Computed values

Hf3K2O8 [P21/m] / r2SCAN0 / enthalpy of formation -3.02 eV atom⁻¹
O4Sn2Ti [P42/mbc], carriers: holes / HSE06 with spin-orbit coupling where it matters, at 300 K / hole density-of-states effective mass (HSE06) 3.03 m_e
Hf3Ti2PbB8 [P-6m2] / DFT-r2SCAN / phonon-limited resistivity along the most conductive direction at 300 K 9.10 μΩ·cm / ratio of the largest to the smallest principal resistivity 2.08 / Ziman resistivity ρe-ph at T = 77 K (r²SCAN) 1.20 μΩ·cm / temperature coefficient of the phonon-limited resistivity at 300 K in r2SCAN 0.445 % per K / Drude relaxation time at 300 K (r2SCAN) 32.3 fs / plasma energy ħω_p (r2SCAN) 3.71 eV
Fe8NiRh3 [P4/mmm] / DFT-r2SCAN / crystallographic density Dx 8.93 g/cm³ / energy relative to competing phases 37 meV per atom / cohesion energy 4.99 eV atom⁻¹ / density of states at the Fermi energy 0.61 per eV per atom
Nd2MgO3 [Immm] / DFT-PBEsol / enthalpy of formation -2.72 eV atom⁻¹
Ni2O7Tl2 [Fd-3m], temperature: 900, bands: hse06, carriers: electrons, doping: 19 / strained cells' levels (r2SCAN, without spin-orbit coupling) / electron DP constant 3.1 eV
AsCuO4Tl2 [P21/c] / r2SCAN+U / crystallographic density Dx 7.33 g/cm³ / energy relative to competing phases 9 meV per atom
MnFeNi2B3 [Pnma] / DFT-r2SCAN / bulk modulus B 232 GPa
AlSiTa [Cmcm] / DFT-r2SCAN / enthalpy of formation -0.35 eV atom⁻¹
AlF3HK [Cmmm] / r2SCAN+rVV10 / volume 12.3 Å³/atom
O12Sn5Ti [Cmmm], temperature: 300 / Boltzmann equation in PET-MAD, on a structure that the potential relaxed and DFT didn't / Γ_4ph/Γ_total of heat-carrying modes (300 K, BTE, ML potential) 3.0 % / MLIP-BTE mean free path Λ50 at 50% thermal conductivity accumulation at 300 K 56.4 nm / phonon thermal conductivity along a at 300 K from the BTE with MLIP force constants 19.35 W/(m K) / lattice thermal conductivity κb at 300 K from BTE calculations with an ML potential 20.81 W/(m K) / lattice thermal conductivity along [001] at 300 K obtained by solving the BTE with MLIP force constants 26.88 W/(m K)
InSb2O6 [P42/mnm] / DFT-PBEsol / enthalpy of formation -1.45 eV atom⁻¹